Formula, Space group, Case, Functional, Result
Zr4BN, Imma, (101) surface, r2SCAN, workfunction 4.20 eV
BaCoO2, P3_121, -, r2SCAN, calculated E_gap 0.88 eV
SrCa3Pt(104), Pbcm, -, r2SCAN, workfunction 2.84 eV
HgCdTe2, P-4m2, interstitial N, "the study of a defect (r2SCAN+rVV10, against HSE06's band edges)", "defect formation energy for a midgap Fermi level, minimized over the allowed atomic chemical potentials 4.26 eV; ΔEf of the interstitial (EF at mid-gap, μ of the pure element) 3.23 eV"
BaPtAs2, Cmcm, -, r2SCAN, G 29 GPa; modulus of elasticity in tension 77 GPa
BaMgSi(001), P4/nmm, -, r2SCAN, surface energy 0.29 J m⁻²
Cd3Te2Se, Cc, Rh incorporated on the Cd sublattice (RhCd), the study of a defect in HSE06 (with r2SCAN+rVV10's lattice and size correction), HSE06 donor ionization energy 1.43 eV; defect acceptor charge transition level (CTL) relative to EV from the HSE06 hybrid functional 1.35 eV; deepest defect level from the nearest band edge (HSE06) 0.11 eV
Ga2Si2O7, P21/c, -, G0W0@r2SCAN, calculated electronic energy gap Eg in the G0W0 approximation 7.15 eV